First-principles data

Calculations on MgCdHgSe₃ [No. 156] with PBEsol+D3(BJ) yield a ΔEf of -0.59 eV/atom.
Calculations on Mg₂ScGa₃O₈ [No. 8] with MACE-MPA-0+D3(BJ) (machine-learned potential) yield a ΔEf of -2.58 eV/atom.
Calculations on SiC [P63/mmc] with LDA (remark: doubtful: it includes the strain energy of another functional's geometry) yield a ΔEf of 0.52 eV/atom. When SiC (phase not stated) is measured, the formation enthalpy is -0.337 eV/atom (298 K).
With GGA-PBE, we obtain for WMo3S8 [P-6m2] (remark: doubtful: it includes the strain energy of another functional's geometry) a ΔEf of -0.93 eV/atom.
With GGA-PBE, we obtain for WSbS₃ [No. 156] (remark: doubtful: it includes the strain energy of another functional's geometry) a ΔEf of 0.01 eV/atom.
With PET-OMAD-S (machine-learned potential), we obtain for WC-type MoN (remark: doubtful: it includes the strain energy of another functional's geometry) a ΔEf of -0.53 eV/atom. In the lab, MoN (phase not stated) shows a formation enthalpy of -70 kJ/mol.
Calculations on LaScTiBiO₆ [No. 6] with LDA (remark: doubtful: it includes the strain energy of another functional's geometry) yield a ΔEf of -3.04 eV/atom.
With optB86b-vdW, we obtain for ordered Zr₀.₅Ti₀.₅C [No. 10] a ΔEf of -0.12 eV/atom.
Calculations on GeWO₅ [No. 26] with GGA-PBEsol yield a ΔEf of -1.79 eV/atom.
With PET-OMat-S (machine-learned potential), we obtain for ordered Co₂Hf₀.₅Zr₀.₅Si₂ [No. 65] a ΔEf of -0.78 eV/atom.
Calculations on CaZnGeBi₂ [No. 187] with SevenNet-l3i5 (machine-learned potential) (remark: doubtful: it includes the strain energy of another functional's geometry) yield a ΔEf of -0.14 eV/atom.
With GGA-PBE, we obtain for Pb₅CdTe₆ [No. 12] a ΔEf of -0.38 eV/atom.
Calculations on LiRhIn₂ [No. 225] with GGA-PBEsol yield a ΔEf of -0.44 eV/atom.
Calculations on Pb₃Hf₂NbO₉ [No. 123] with SevenNet-l3i5 (machine-learned potential) yield a ΔEf of -2.34 eV/atom.
With r²SCAN, we obtain for TaHfC₂ [No. 187] a ΔEf of -0.31 eV/atom.
With GGA-PBE, we obtain for SnSe₂O₆ [No. 14] a ΔEf of -1.03 eV/atom.
With GGA-PBE, we obtain for Sc4Se3S [Pm-3m] a ΔEf of -1.65 eV/atom.
Calculations on Zn3Bi2S2Cl8 [C2/m] with r2SCAN+rVV10 yield a ΔEf of -1.10 eV/atom.
With r²SCAN, we obtain for ordered Ta₀.₂₅Nb₀.₇₅As₀.₅P₀.₅ [No. 25] a ΔEf of -0.91 eV/atom.
With SevenNet-0+D3(BJ) (machine-learned potential), we obtain for Mg₂Cd₂Zn₃Te₇ [No. 160] a ΔEf of -0.50 eV/atom.
With AM05, we obtain for Ru₄Ge₃Pb [No. 146] (remark: doubtful: it includes the strain energy of another functional's geometry) a ΔEf of 0.01 eV/atom.
With GGA-PBEsol, we obtain for LiPtGa₂ [No. 225] a ΔEf of -0.64 eV/atom.
With r²SCAN, we obtain for fluorite ZrO₂ a ΔEf of -3.75 eV/atom. Experiment gives ZrO2 (baddeleyite, P21/c) a formation enthalpy of -1100.6 kJ/mol, or -3.8023 eV/atom.
With PET-OMat-S (machine-learned potential), we obtain for TaWGe₂Si₂ [No. 38] a ΔEf of -0.18 eV/atom.